insertion reaction YCl3 + SiF2 → Y(SiClF2)Cl2 in the gas phase by ωB97M-V//ωB97X-D3(BJ) → quantum tunnelling correction factor at 100 °C from the Eckart model for the highest transition state 1, quantum tunnelling correction factor at 200 °C from the Eckart model for the highest transition state 1, quantum tunnelling correction factor at 300 °C from the Eckart model for the highest transition state 1, quantum tunnelling correction factor at 400 °C from the Eckart model for the highest transition state 1
ligand redistribution VOCl3(g) + SiH2I2(g) → VOCl2I(g) + SiH2ClI(g) by ωB97M-V//ωB97X-D3(BJ) → quantum tunnelling correction factor at 100 °C from the Eckart model for the highest transition state 1, quantum tunnelling correction factor at 200 °C from the Eckart model for the highest transition state 1, quantum tunnelling correction factor at 300 °C from the Eckart model for the highest transition state 1, quantum tunnelling correction factor at 400 °C from the Eckart model for the highest transition state 1
gas-phase proton-transfer ligand exchange between MoOCl3 and CH3CH(CH3)OH forming MoO(CH3CH(CH3)O)Cl2 + HCl by ωB97M-V//ωB97X-D3(BJ) → quantum tunnelling correction factor at 100 °C from the Eckart model for the highest transition state 1, quantum tunnelling correction factor at 200 °C from the Eckart model for the highest transition state 1, quantum tunnelling correction factor at 300 °C from the Eckart model for the highest transition state 1, quantum tunnelling correction factor at 400 °C from the Eckart model for the highest transition state 1
oxidative addition of SiH2Cl2 to Rh(hfac)(CO)2 in the gas phase, giving RhH(SiHCl2)(hfac)(CO)2, hfac: hexafluoroacetylacetonate by ωB97M-V//ωB97X-D3(BJ) → quantum tunnelling correction factor at 100 °C from the Eckart model for the highest transition state 1, quantum tunnelling correction factor at 200 °C from the Eckart model for the highest transition state 1, quantum tunnelling correction factor at 300 °C from the Eckart model for the highest transition state 1, quantum tunnelling correction factor at 400 °C from the Eckart model for the highest transition state 1